## TaVNi4 (space group Pmmn)
mTASK results
DOS within ~0.4 eV of E<sub>F</sub>: 0.488 states/eV per atom

## V<sub>5</sub>Si (space group Cmmm), -2% (001) biaxial strain
PBEsol results
V/N: 12.6 Å³ per atom

## HfMoN<sub>2</sub> (space group P-6m2), at 4 GPa
r2SCAN results
relative volume variation: -1.342 %

## Zr2MnHg (space group P4/mmm), at 7.5 GPa
PBEsol results
cell length a: 4.557 Å
c: 3.365 Å
density: 10.41 g/cm³
mean nearest-neighbour distance: 2.833 Å
average of the 8 shortest interatomic distances from the Hg site: 2.833 Å